{"formula": "NaCoF3", "sg": "Cmcm", "case": "Cl_F (site 1 of 2), 1 in 18", "xc": "PBEsol+DMFT", "largest lasting moment of a d shell in the paramagnet [μB]": 2.940, "largest instantaneous moment of a d shell [μB]": 2.950}
{"formula": "BaGaGeH", "sg": "P3m1", "case": "neutral Ge_i, 36-atom cell, from the pure elements", "xc": "PET-OMAD-S (machine-learned potential)", "formation energy [eV]": 2.78}